Simulation summary

When CdZrO3 [Pnma] is calculated with PBEsol, the arithmetic mean of the Voigt and Reuss shear moduli is 72.58 GPa, the isotropic Young's modulus in the Voigt–Reuss–Hill (VRH) scheme is 191.8 GPa, the ν_VRH is 0.321, the isotropic aggregate VP is 6.423 km/s and the polycrystalline shear wave velocity is 3.297 km/s.

We ran MACE-MPA-0+D3(BJ) (machine-learned potential) on HfPd2O6 [P-31m, No. 162] and found that its arithmetic mean of the Voigt and Reuss shear moduli is 77.07 GPa, its isotropic Young's modulus in the Voigt–Reuss–Hill (VRH) scheme is 205.2 GPa, its elastic stiffness constant C11 is 320.0 GPa, its elastic stiffness constant C12 is 167.2 GPa, its elastic stiffness constant C13 is 168.3 GPa and its elastic stiffness constant C33 is 215.9 GPa.

We ran r2SCAN on K5AgAs2 [R-3m] and found that its arithmetic mean of the Voigt and Reuss shear moduli is 8.18 GPa, its isotropic Young's modulus in the Voigt–Reuss–Hill (VRH) scheme is 21.57 GPa, its elastic stiffness constant C11 is 36.14 GPa, its elastic stiffness constant C12 is 16.71 GPa and its elastic stiffness constant C13 is 5.86 GPa.

We ran PET-OMat-S (machine-learned potential) on Sc3Co4Zn [R-3m] and found that its arithmetic mean of the Voigt and Reuss shear moduli is 58.22 GPa, its isotropic Young's modulus in the Voigt–Reuss–Hill (VRH) scheme is 150.9 GPa, its elastic stiffness constant C11 is 203.6 GPa, its elastic stiffness constant C12 is 87.00 GPa, its elastic stiffness constant C13 is 80.19 GPa and its elastic stiffness constant C33 is 205.4 GPa.

When Zr2Sn2S7Se [P3m1, No. 156] is calculated with PET-OMAD-S+D3(BJ) (machine-learned potential), the arithmetic mean of the Voigt and Reuss shear moduli is 28.91 GPa, the isotropic Young's modulus in the Voigt–Reuss–Hill (VRH) scheme is 71.78 GPa, the elastic stiffness constant C11 is 132.6 GPa, the elastic stiffness constant C12 is 34.88 GPa, the elastic stiffness constant C13 is 18.08 GPa and the elastic stiffness constant C33 is 53.96 GPa.

When TiAl6 [C2/m, No. 12] is calculated with EAM (force field), the arithmetic mean of the Voigt and Reuss shear moduli is 21.78 GPa, the isotropic Young's modulus in the Voigt–Reuss–Hill (VRH) scheme is 58.48 GPa, the ν_VRH is 0.343, the isotropic aggregate VP is 5.558 km/s, the polycrystalline shear wave velocity is 2.720 km/s and the Debye temperature (elastic) is 354.4 K.

We ran SOGGA on mercury sulfide (HgS) [R3m, No. 160] (in the CdS lattice) and found that its arithmetic mean of the Voigt and Reuss shear moduli is 13.93 GPa, its isotropic Young's modulus in the Voigt–Reuss–Hill (VRH) scheme is 39.19 GPa, its elastic stiffness constant C11 is 90.78 GPa, its elastic stiffness constant C12 is 63.89 GPa, its elastic stiffness constant C13 is 55.36 GPa and its elastic stiffness constant C33 is 100.0 GPa.

We ran r2SCAN on SrAgTeF [P4/nmm, No. 129] and found that its arithmetic mean of the Voigt and Reuss shear moduli is 23.23 GPa, its isotropic Young's modulus in the Voigt–Reuss–Hill (VRH) scheme is 60.64 GPa, its elastic stiffness constant C11 is 96.24 GPa, its elastic stiffness constant C12 is 29.32 GPa and its elastic stiffness constant C13 is 40.20 GPa.

We ran PET-OMAD-S (machine-learned potential) on B5PAs2Sb2 [Imm2, No. 44] and found that its arithmetic mean of the Voigt and Reuss shear moduli is 89.36 GPa, its isotropic Young's modulus in the Voigt–Reuss–Hill (VRH) scheme is 216.0 GPa, its ν_VRH is 0.209, its HV (empirical estimate) is 13.49 GPa, its isotropic aggregate VP is 6.712 km/s and its polycrystalline shear wave velocity is 4.072 km/s.

We ran r2SCAN on InGa3P3Sb [P3m1] and found that its arithmetic mean of the Voigt and Reuss shear moduli is 40.13 GPa, its isotropic Young's modulus in the Voigt–Reuss–Hill (VRH) scheme is 101.0 GPa, its elastic stiffness constant C11 is 124.9 GPa, its elastic stiffness constant C12 is 48.15 GPa, its elastic stiffness constant C13 is 31.01 GPa and its elastic stiffness constant C33 is 159.2 GPa.

When MgNbFeAl [F-43m] (on the lattice of MgNbRuAl) is calculated with PBEsol, the arithmetic mean of the Voigt and Reuss shear moduli is 44.49 GPa, the isotropic Young's modulus in the Voigt–Reuss–Hill (VRH) scheme is 117.8 GPa, the elastic stiffness constant C11 is 158.0 GPa, the elastic stiffness constant C12 is 87.77 GPa and the elastic stiffness constant C44 is 52.11 GPa.

We ran SevenNet-l3i5 (machine-learned potential) on Cd4SnTe5 [R-3m, No. 166] and found that its arithmetic mean of the Voigt and Reuss shear moduli is 18.20 GPa, its isotropic Young's modulus in the Voigt–Reuss–Hill (VRH) scheme is 48.18 GPa, its elastic stiffness constant C11 is 68.96 GPa, its elastic stiffness constant C12 is 33.20 GPa, its elastic stiffness constant C13 is 34.55 GPa and its elastic stiffness constant C33 is 67.36 GPa.

When Mn3Co4Ga [P4/mmm, No. 123] is calculated with SevenNet-l3i5 (machine-learned potential), the arithmetic mean of the Voigt and Reuss shear moduli is 64.58 GPa, the isotropic Young's modulus in the Voigt–Reuss–Hill (VRH) scheme is 155.4 GPa, the elastic stiffness constant C11 is 108.1 GPa, the elastic stiffness constant C12 is 56.10 GPa, the elastic stiffness constant C13 is 86.06 GPa and the elastic stiffness constant C33 is 163.0 GPa.

When Sn3Zr2SSe9 [P3m1, No. 156] is calculated with PET-OMat-S+D3(BJ) (machine-learned potential), the arithmetic mean of the Voigt and Reuss shear moduli is 22.02 GPa, the isotropic Young's modulus in the Voigt–Reuss–Hill (VRH) scheme is 55.35 GPa, the elastic stiffness constant C11 is 109.0 GPa, the elastic stiffness constant C12 is 32.49 GPa, the elastic stiffness constant C13 is 12.64 GPa and the elastic stiffness constant C33 is 45.69 GPa.

When CuSiP2 [I-42d, No. 122] is calculated with PET-OMAD-S (machine-learned potential), the arithmetic mean of the Voigt and Reuss shear moduli is 16.57 GPa, the isotropic Young's modulus in the Voigt–Reuss–Hill (VRH) scheme is 47.12 GPa, the elastic stiffness constant C11 is 112.9 GPa, the elastic stiffness constant C12 is 105.7 GPa, the elastic stiffness constant C13 is 87.08 GPa and the elastic stiffness constant C33 is 120.2 GPa.

We ran PET-MAD-S 1.6 (machine-learned potential) on RbBaHgBi [F-43m] and found that its arithmetic mean of the Voigt and Reuss shear moduli is 13.17 GPa, its isotropic Young's modulus in the Voigt–Reuss–Hill (VRH) scheme is 32.90 GPa, its elastic stiffness constant C11 is 35.99 GPa, its elastic stiffness constant C12 is 14.82 GPa, its elastic stiffness constant C44 is 15.23 GPa and its ν_VRH is 0.249.